DFT results

TaNbW2C2N2 in Pmm2, #25, 1/1 superlattice
functional: LDA
density of states within about 0.4 eV of the Fermi level: 0.143 states/eV per atom

Pt3PdSi2Ge2 in Pm, 1 + 1 superlattice
functional: PBE
density of states within about 0.4 eV of the Fermi level: 0.259 states/eV per atom

Pd in Fm-3m, #225
functional: LDA
remark: doubtful
density of states within about 0.4 eV of the Fermi level: 1.606 states/eV per atom

Fe2PdPtNi4 in Pm, #6, 2/2 superlattice
functional: AM05
density of states within about 0.4 eV of the Fermi level: 0.944 states/eV per atom
spin polarisation near the Fermi level: -56.67 %
largest spin moment on one atom: 2.987 μB

A15 Ta3Sb
functional: SCAN
density of states within about 0.4 eV of the Fermi level: 0.408 states/eV per atom

HfTiBC in Pc, #7, 2/2 superlattice
functional: PBEsol
density of states within about 0.4 eV of the Fermi level: 0.311 states/eV per atom

In2B2N2SbAs in R3m, #160, 2/2 superlattice
functional: PBE+D3(BJ)
density of states within about 0.4 eV of the Fermi level: 0.076 states/eV per atom

ω-WB2
functional: PBE
density of states within about 0.4 eV of the Fermi level: 0.271 states/eV per atom

Hg2SiGeN4 in P3m1, #156, 1/1 superlattice
functional: PBEsol
remark: doubtful
density of states within about 0.4 eV of the Fermi level: 0.127 states/eV per atom

HfTiTa2Nb2C6 in P3m1, 2 + 2 superlattice
functional: r2SCAN
density of states within about 0.4 eV of the Fermi level: 0.287 states/eV per atom

TaNbC2 in Pmma
functional: PBE
density of states within about 0.4 eV of the Fermi level: 0.422 states/eV per atom

Ni3SeS in R32, #155, 2/2 superlattice
functional: PBEsol
density of states within about 0.4 eV of the Fermi level: 0.478 states/eV per atom

CoNiAl2 in P4/mmm, #123
functional: PBEsol
density of states within about 0.4 eV of the Fermi level: 0.553 states/eV per atom
spin polarisation near the Fermi level: 0.51 %
largest spin moment on one atom: 0.412 μB

WMoP2SbAs in Pm, 2 + 2 superlattice
functional: LDA+SOC
density of states within about 0.4 eV of the Fermi level: 0.372 states/eV per atom

TaC in P-62m
functional: r2SCAN
density of states within about 0.4 eV of the Fermi level: 0.498 states/eV per atom

Pt2NiPdGe2Si2 in Pm, #6, 1/1 superlattice
functional: PBEsol
density of states within about 0.4 eV of the Fermi level: 0.293 states/eV per atom